formula & symmetry & system & method & remark & result \\
\hline
Er2Te4O11 & C2/c, no. 15 & temperature: 300 & Boltzmann equation in the hybrid HSE06 & - & direction-averaged lattice thermal conductivity κ_lat at 300 K from the HSE06 phonon BTE 1.92 W/(m·K); min. principal κ_L (300 K, BTE, HSE06) 0.92 W/(m·K); lattice thermal conductivity anisotropy ratio κ_max/κ_min at 300 K (BTE, HSE06) 3.05; phonon ⟨Γ/ω⟩ at 300 K (HSE06, BTE) 2.71 %; wave-like tunneling fraction of κ_L at 300 K from the Boltzmann transport equation with HSE06 22.22 % \\
wolframite-type ScTaO4 & - & temperature: 300 & Boltzmann equation in the hybrid HSE06 & - & direction-averaged lattice thermal conductivity κ_lat at 300 K from the HSE06 phonon BTE 9.67 W/(m·K); min. principal κ_L (300 K, BTE, HSE06) 7.01 W/(m·K); lattice thermal conductivity anisotropy ratio κ_max/κ_min at 300 K (BTE, HSE06) 1.72; phonon ⟨Γ/ω⟩ at 300 K (HSE06, BTE) 1.55 %; wave-like tunneling fraction of κ_L at 300 K from the Boltzmann transport equation with HSE06 4.02 % \\
BiO(PO4) & P2_12_12_1, no. 19 & temperature: 300 & Boltzmann equation in the hybrid HSE06 & - & direction-averaged lattice thermal conductivity κ_lat at 300 K from the HSE06 phonon BTE 3.66 W/(m·K); min. principal κ_L (300 K, BTE, HSE06) 2.54 W/(m·K); lattice thermal conductivity anisotropy ratio κ_max/κ_min at 300 K (BTE, HSE06) 1.98; phonon ⟨Γ/ω⟩ at 300 K (HSE06, BTE) 1.71 %; wave-like tunneling fraction of κ_L at 300 K from the Boltzmann transport equation with HSE06 5.33 % \\
Cu2HgSnSeS3 & Cm, no. 8 & temperature: 300 & Boltzmann equation in the hybrid HSE06 & - & direction-averaged lattice thermal conductivity κ_lat at 300 K from the HSE06 phonon BTE 2.34 W/(m·K); min. principal κ_L (300 K, BTE, HSE06) 2.01 W/(m·K); lattice thermal conductivity anisotropy ratio κ_max/κ_min at 300 K (BTE, HSE06) 1.27; phonon ⟨Γ/ω⟩ at 300 K (HSE06, BTE) 4.09 %; wave-like tunneling fraction of κ_L at 300 K from the Boltzmann transport equation with HSE06 4.25 % \\
Cu2HgGeSeS3 & Cm, no. 8 & temperature: 300 & Boltzmann equation in the hybrid HSE06 & - & direction-averaged lattice thermal conductivity κ_lat at 300 K from the HSE06 phonon BTE 1.90 W/(m·K); min. principal κ_L (300 K, BTE, HSE06) 1.36 W/(m·K); lattice thermal conductivity anisotropy ratio κ_max/κ_min at 300 K (BTE, HSE06) 1.64; phonon ⟨Γ/ω⟩ at 300 K (HSE06, BTE) 3.66 %; wave-like tunneling fraction of κ_L at 300 K from the Boltzmann transport equation with HSE06 5.50 % \\
MgGeO3 ilmenite & - & temperature: 300 & Boltzmann equation in the hybrid HSE06 & - & direction-averaged lattice thermal conductivity κ_lat at 300 K from the HSE06 phonon BTE 16.33 W/(m·K); min. principal κ_L (300 K, BTE, HSE06) 13.96 W/(m·K); lattice thermal conductivity anisotropy ratio κ_max/κ_min at 300 K (BTE, HSE06) 1.25; phonon ⟨Γ/ω⟩ at 300 K (HSE06, BTE) 1.21 %; wave-like tunneling fraction of κ_L at 300 K from the Boltzmann transport equation with HSE06 2.30 % \\
Y2SiS & I4_1/amd, no. 141 & temperature: 300 & Boltzmann equation in the hybrid HSE06 & without scattering by electrons; metallic, and in good metals electrons carry most of the heat; the lattice part leaves out scattering by electrons, so may be too high & direction-averaged lattice thermal conductivity κ_lat at 300 K from the HSE06 phonon BTE 14.42 W/(m·K); min. principal κ_L (300 K, BTE, HSE06) 11.47 W/(m·K); lattice thermal conductivity anisotropy ratio κ_max/κ_min at 300 K (BTE, HSE06) 1.39 \\
LiGdCl4 & I4_1/a, no. 88 & temperature: 300 & Boltzmann equation in the hybrid HSE06 & without scattering by spins & direction-averaged lattice thermal conductivity κ_lat at 300 K from the HSE06 phonon BTE 1.43 W/(m·K); min. principal κ_L (300 K, BTE, HSE06) 1.38 W/(m·K); lattice thermal conductivity anisotropy ratio κ_max/κ_min at 300 K (BTE, HSE06) 1.11 \\